Simulation summary

Formula & Space group & Case & Method & Result \\
\hline
tetragonal Zr$_3$NbCu$_2$ & P4/mmm & - & rev-vdW-DF2 & average DOS within approximately ±0.4 eV of the Fermi level 1.170 states/eV per atom \\
Y3Ni8Ag & R3m & - & PBEsol & average DOS within approximately ±0.4 eV of the Fermi level 0.843 states/eV per atom \\
Ru4Co7Ni & P3m1 & - & LDA & average DOS within approximately ±0.4 eV of the Fermi level 1.196 states/eV per atom; spin polarization near E$_F$ -20.23 %; largest local magnetic moment (spin contribution) 1.748 Bohr magnetons \\
rhombohedral Zr$_2$ZnGa$_3$ & R-3m & $\mathrm{Ti_{Zr}}$, 1/8 substitution & MGGAC & average DOS within approximately ±0.4 eV of the Fermi level 0.447 states/eV per atom \\
tetragonal BaAg$_2$Zn$_2$ & I4/mmm & $\mathrm{Li_{Zn}}$, 1/10 substitution & PBEsol & average DOS within approximately ±0.4 eV of the Fermi level 0.499 states/eV per atom \\
V6RhGa & Pm-3 & - & optB88-vdW & average DOS within approximately ±0.4 eV of the Fermi level 1.154 states/eV per atom \\
monoclinic Ti$_5$Nb$_3$CN$_7$ & Cm & $\mathrm{Bi_{Ti}}$ (site 3 of 4), 1/10 substitution & v2-sregTM & average DOS within approximately ±0.4 eV of the Fermi level 0.387 states/eV per atom \\
epsilon-tungsten hemicarbide & - & $\mathrm{In_{W}}$, 1/18 substitution & r2SCAN & average DOS within approximately ±0.4 eV of the Fermi level 0.476 states/eV per atom \\
L12 TaCo3 & Pm-3m & W substituting for Ta, 12.5% W & MGGAC & average DOS within approximately ±0.4 eV of the Fermi level 0.693 states/eV per atom \\
orthorhombic V$_3$Ru$_5$ & Pbam & - & vdW-DF-C09 & average DOS within approximately ±0.4 eV of the Fermi level 0.593 states/eV per atom \\
tetragonal MnFeAl$_2$ & I-4m2 & $\mathrm{Zn_{Al}}$ (site 2 of 2), 1/18 substitution & PBEsol & average DOS within approximately ±0.4 eV of the Fermi level 0.756 states/eV per atom; spin polarization near E$_F$ -32.97 %; total spin moment m$_s$ of the cell 41.04 Bohr magnetons; largest local magnetic moment (spin contribution) 2.541 Bohr magnetons \\
orthorhombic Mg$_3$Al$_{13}$ & Amm2 & - & mBEEF & average DOS within approximately ±0.4 eV of the Fermi level 0.334 states/eV per atom \\